formula, space group, system, theory, remark, work function Φ [eV]
(1 0 0)-oriented AlCaPt surface, Pnma, 3.5 Å film, PBEsol, -, 3.60
(1 0 0)-oriented CoHfSi2Zr surface, I-4m2, 3.8 Å film, PBEsol, -, 3.70
(1 0 0)-oriented H5NiSr2 surface, I4mm, 5.2 Å film, SOGGA, -, 2.10
(0 0 1)-oriented Al2BaPt surface, Cmcm, 7.3 Å film, r2SCAN+SOC, -, 3.35
(10-10)-oriented Ge2Ru3Sc3Si surface, P-62m, 6.0 Å film, vdW-DF2, -, 4.20
MnNiSn, F-43m, "(110) surface, 4.1 Å film", PBEsol+SOC, -, 4.32
Ca4Pd5Zr, -, "thin (110)-oriented layer, about 10 Å thick ({110} on the underlying cubic axes)", HSE06, doubtful: this k-mesh is coarse for a metal, 3.07
(11-20)-oriented Al4IrNi2Rh surface, R-3m, 6.2 Å film, r2SCAN+rVV10, -, 4.99
(1 0 1)-oriented Au3Ca2Sr surface, P4/mmm, 10.3 Å film, HSE06, -, 2.95
(10-10)-oriented CoNbP surface, P-62m, 5.2 Å film, HSE06, -, 3.88
(1 0 0)-oriented Ag5Sn surface, Cmmm, 4.2 Å film, HSE06, -, 4.07
(1 1 0)-oriented AlIn4Mg5 surface, P4/mmm, 8.9 Å film, PBEsol, -, 3.98
(0 1 0)-oriented Cu2NiSn4 surface, C2/m, 4.1 Å film, HSE12, -, 4.64
(1 0 0)-oriented LaNbOP surface, P4/nmm, 12.0 Å film, MS0, -, 3.37
TiIr2In, P4/mmm, "(110) surface, 8.4 Å film", r2SCAN, -, 4.57
(10-10)-oriented Au2Cu3InSn6 surface, P-3m1, 11.2 Å film, r2SCAN, -, 4.32
(11-20)-oriented AgNiPt2 surface, R-3m, 4.1 Å film, PBEsol, -, 4.87
(1 1 0)-oriented Pt8Ta surface, I4/mmm, 11.8 Å film, WC, -, 5.23
CoNi2Ta, -, "thin (100)-oriented layer, about 7 Å thick, with Mn for the outermost Co", r2SCAN, -, 4.49
(10-10)-oriented AgMg3Y3Zn2 surface, P-62m, 12.9 Å film, r2SCAN, -, 3.09
Pt2Se3Te, Pm, "two-dimensional structure, 3 layers", LDA, doubtful, 4.62
B2Ti2W, -, "thin (100)-oriented layer, about 9 Å thick (on the ordered crystal's own axes), with Sc for the outermost Ti", SG4, -, 3.28
(1 1 0)-oriented MgPd2Sc3 surface, P4/mmm, 4.7 Å film, r2SCAN, -, 3.50
(1 0 0)-oriented GaNSr surface, P4/nmm, 7.5 Å film, HSEsol, doubtful: this k-mesh is coarse for a metal, 2.27
(1 0 0)-oriented Ag2PtY surface, I4/mmm, 8.0 Å film, N12, -, 3.52
(11-20)-oriented As2PtRb4 surface, R-3m, 14.5 Å film, PBEsol, -, 2.28
Hf3TiTe8, R-3m, "sheet, 1 layer", HSE06+D3(BJ), -, 4.81
chromium monoboride, -, "thin (100)-oriented layer, about 9 Å thick, with W for the outermost Cr", HSE06, -, 4.96
(1 1 0)-oriented Ge4HfTi surface, C2/m, 5.9 Å film, HSEsol, -, 4.13
(11-20)-oriented Al2Co3Cu surface, P3m1, 7.8 Å film, PBEsol, -, 4.31
(1 0 0)-oriented AuBaBi2Pt surface, P2_1/m, 10.0 Å film, HSE06, -, 3.69
(1 0 0)-oriented AlTi2 surface, Pnma, 10.2 Å film, PBEsol, -, 3.81